Simulation summary

Task: estimate the r2SCAN+rVV10 result for NiCrO3 (P21/c).
Answer: calculated VBM–CBM gap 0.00 eV

Task: estimate the r2SCAN meta-GGA result for PtRh2O4 (P21/c).
Answer: calculated VBM–CBM gap 0.59 eV

Task: estimate the HSE06 hybrid DFT result for Tl2AlF5 (thallium aluminum fluoride) (P4/mmm).
Answer: calculated VBM–CBM gap 4.91 eV

Q: What does HSE06 hybrid DFT give for H4I5NSn2 (P31m)?
A: The calculated VBM–CBM gap is 1.83 eV.

Task: estimate the HSE06 hybrid DFT result for LiAcTiO4 (lithium actinium titanium oxide) (I-4).
Answer: calculated VBM–CBM gap 6.17 eV

Experiment gives LiCdP (half-Heusler, F-43m) a band gap of 1.3 eV.
Task: estimate the r2SCAN meta-GGA result for LiCdP (lithium cadmium phosphide) (R-3m).
Answer: calculated VBM–CBM gap 1.08 eV

Task: estimate the HSE06 hybrid DFT result for Cl4IRb (I4/mcm).
Answer: calculated VBM–CBM gap 3.33 eV

Q: What does HSE06 hybrid DFT give for CuAl3TaN5 (R3m)?
A: The calculated VBM–CBM gap is 1.53 eV.

Q: What does r2SCAN meta-GGA give for LiPd2F5 (lithium palladium fluoride) (P2_1/m)?
A: The calculated VBM–CBM gap is 1.92 eV.

Task: estimate the an optimally tuned hybrid with spin-orbit coupling result for NaBaAs (sodium barium arsenide) (Pnma).
Answer: calculated VBM–CBM gap 1.88 eV

Task: estimate the DFT-LDA result for ScTa3C4 (scandium tantalum carbide) (Pm-3m).
Answer: calculated VBM–CBM gap 0.00 eV

Task: estimate the r2SCAN+rVV10 result for CoHO2 (P3m1) (ISPIN = 1).
Answer: calculated VBM–CBM gap 1.76 eV

Task: estimate the HSE06 hybrid DFT result for AlB2GaO6 (R-3).
Answer: calculated VBM–CBM gap 7.06 eV

Q: What does GW (G0W0 from r2SCAN) give for RbAs (rubidium arsenide) (P2_12_12_1) (start: r²SCAN)?
A: The calculated VBM–CBM gap is 1.67 eV.

Q: What does r2SCAN meta-GGA give for Ga2SSe2 (Cc)?
A: The calculated VBM–CBM gap is 1.75 eV.

Task: estimate the HSE06 hybrid DFT result for AgHS (P2_13).
Answer: calculated VBM–CBM gap 2.82 eV